Cr3Co13 in Amm2 by r²SCAN → magnetisation 1.26 T, spin polarisation at Fermi level -66 %
Rh2MnAl in P4/mmm by r²SCAN → field gradient Vzz (Rh) 0.58 ×10²¹ V/m², field gradient's asymmetry (Rh) 0.80, field gradient Vzz (Mn) -0.47 ×10²¹ V/m², field gradient's asymmetry (Mn) 0.00, quadrupole coupling size (Mn) 3.72 MHz, highest NQR line (Mn) 1.12 MHz
Mn2RuAl in F-43m by r²SCAN → net moment 0.00 μB per atom
YCd4O(BO3)3 in Cm by r²SCAN → energy above hull 5 meV/atom, cohesive energy 5.32 eV/atom, density 5.67 g/cm³
Sr2BiFeO6 in I4/m by r2SCAN+U → electron density of states mass 0.62 m_e, effective density of conduction states at 300 K 1.2e+19 per cm³, distance to the next conduction band of its spin 1.03 eV, hole mass 0.90 m_e, hole density of states mass 2.1 m_e, effective density of valence states at 300 K 7.8e+19 per cm³
RbTl2ErBr6 in R3 by r2SCAN+rVV10 shifted to the HSE06 gap (remark: 4f levels left out) → onset of direct absorption at 1 per μm 4.99 eV, calculated onset above band gap 0.16 eV, onset of direct absorption at 10 per μm 4.99 eV, direct absorption at 589 nm 0.00 per μm, efficiency of an ideal solar cell 0.5 μm thick by direct absorption 0.0 %
Sc3CP in Cmcm by r²SCAN → elastic constant (C44) 77.9 GPa, elastic constant (C55) 82.9 GPa, elastic constant (C66) 92.1 GPa
BiCuTe2 in Pnma by r2SCAN+rVV10 → elastic constant (C11) 68.5 GPa, elastic constant (C12) 21.7 GPa, elastic constant (C13) 28.1 GPa, elastic constant (C22) 78.0 GPa, elastic constant (C23) 37.0 GPa, elastic constant (C33) 56.3 GPa